First-principles data

1. monoclinic Sn4Cu2La3 (space group C2/m): DFT (r2SCAN) D(E_F) with spin-orbit interaction 0.36 per eV per atom
2. tetragonal Ru5VHf4 (space group P4/mmm): DFT (r2SCAN) D(E_F) with spin-orbit interaction 0.27 per eV per atom, SOC-corrected cohesive energy 6.64 eV/atom
3. CaHfAu4 (space group P4/mmm): DFT (r2SCAN) D(E_F) with spin-orbit interaction 0.35 per eV per atom
4. orthorhombic Sn2Ti5Sb (space group Pbam): DFT (r2SCAN) D(E_F) with spin-orbit interaction 0.62 per eV per atom
5. tetragonal Pt4Rh3Ni (space group I4/mmm): DFT (r2SCAN) D(E_F) with spin-orbit interaction 1.25 per eV per atom, SOC-corrected cohesive energy 5.16 eV/atom
6. cubic InCuPtRh (space group F-43m): DFT (r2SCAN) D(E_F) with spin-orbit interaction 0.25 per eV per atom
7. orthorhombic Ag2BaSiTe4 (space group I222): r2SCAN+rVV10 D(E_F) with spin-orbit interaction 0.016 per eV per atom
8. Mg5Ga4Bi (space group P4/mmm): DFT (r2SCAN) D(E_F) with spin-orbit interaction 0.37 per eV per atom
9. tetragonal Sc5Sb4Te (space group I4/m): r2SCAN+rVV10 D(E_F) with spin-orbit interaction 0.26 per eV per atom
10. Rh2PtZn (space group I-4m2): DFT (r2SCAN) D(E_F) with spin-orbit interaction 0.73 per eV per atom, SOC-corrected cohesive energy 4.54 eV/atom
11. rhombohedral Zr4HfSc2 (space group R3m): DFT (r2SCAN) D(E_F) with spin-orbit interaction 0.98 per eV per atom, SOC-corrected cohesive energy 5.17 eV/atom
12. cubic PmPo (space group Fm-3m): r2SCAN+rVV10 D(E_F) with spin-orbit interaction 0.64 per eV per atom